Q: What does HSE06 give for the (100) surface of Na2ZnSiSe4 in I-4 (6.7 Å film)?
A: The computed smallest direct gap is 3.324 eV.

Q: What does PBEsol give for Ni₈In₃AuZn₄ in Immm, #71?
A: The electronic density of states near the Fermi level (within about 0.4 eV) is 0.469 states/eV per atom.

Task: estimate the HSE06 result for iridium incorporated on the copper sublattice in L12 PdCu₃ (1 out of 24) (remark: doubtful: it includes the strain energy of another functional's geometry).
Answer: substitution energy E_sub 1.25 eV

Q: What does r2SCAN+SOC give for the (100) facet of Pb₇Se₆Te in C2/m, #12 (13.6 Å slab)?
A: The computed smallest direct gap is 0.712 eV.

Task: estimate the PET-MAD-S 1.6 (machine-learned potential) result for a neutral vacancy on the palladium sublattice (site 1 of 2) in Pd₃Au in I4/mmm, #139 (32-site supercell, μ_Au at the Au-rich limit).
Answer: formation enthalpy 1.05 eV

Task: estimate the r2SCAN result for a neutral vacancy on the arsenic sublattice in Al₄PAsSb₂ in I4̄, #82 (40-atom cell, μi = μi(pure element)).
Answer: formation enthalpy 4.15 eV

Q: What does r2SCAN give for germanium incorporated on the indium sublattice (next to 2 As, 1 P and 1 Sb) in In₈PAs₆Sb in Fmm2, #42 (1 out of 16)?
A: The unit-cell edge length a is 8.726 Å, the cell length b is 17.29 Å, the c-axis length is 12.21 Å, the average bond length at the dopant site (4 nearest neighbors) is 2.538 Å and the volume change per atom is -0.332 %.

Q: What does PBEsol give for cobalt incorporated on the tin sublattice in NiAs-type IrSn (doped with 8.33% cobalt)?
A: The electronic density of states near the Fermi level (within about 0.4 eV) is 0.590 states/eV per atom, the spin polarisation near the Fermi level is -18.17 %, the total spin magnetic moment of the cell is 2.834 μ_B and the maximum atom-resolved spin moment is 2.067 μ_B.

Q: What does HSE06 give for Cd₂SiGePAs₃ in P1, #1?
A: The volume is 23.9 Å³/atom.

Task: estimate the r2SCAN+rVV10 result for CdMn₂Br₆ in P3̄1m, #162.
Answer: unit-cell edge length a 6.733 Å, c-axis length 6.259 Å, crystallographic density Dx 4.742 g/cc, average nearest-neighbor distance 2.699 Å and mean interlayer d-spacing 6.259 Å

Task: estimate the SOGGA result for the (100) facet of LaCo₂P₂ in P4/nmm, #129 (4.0 Å slab).
Answer: total magnetic moment per atom 0.15 Bohr magnetons per atom

Task: estimate the HSE06 result for the (112̄0) facet of NiSn in P6₃/mmc, #194 (13.7 Å slab) (remark: doubtful: it includes the strain energy of another functional's geometry).
Answer: E_surf 1.33 J/m^2

Task: estimate the MACE-MPA-0+D3(BJ) (machine-learned potential) result for a neutral hafnium self-interstitial in Hf₂ZrS₄Se₂ in P3m1, #156 (36-atom cell, μi = μi(pure element)).
Answer: formation enthalpy -2.47 eV

Task: estimate the HSE03 result for the (001) facet of TiTaMo₂ in Cmcm, #63 (9.0 Å slab) (remark: doubtful: it includes the strain energy of another functional's geometry).
Answer: E_surf 2.49 J/m^2

Task: estimate the HSE06 result for the (001) facet of Na₄UO₅ in I4/m, #87 (6.9 Å slab).
Answer: valence band maximum below the vacuum level 4.84 eV

Task: estimate the PBEsol result for Ti5Cr3N8 in P4mm.
Answer: electronic density of states near the Fermi level (within about 0.4 eV) 0.493 states/eV per atom, spin polarisation near the Fermi level 16.84 %, polycrystalline shear modulus in the Voigt-Reuss-Hill approximation 176.2 GPa, Young's modulus (Voigt–Reuss–Hill average) 437.9 GPa, single-crystal elastic constant C11 516.4 GPa and single-crystal elastic constant C12 202.1 GPa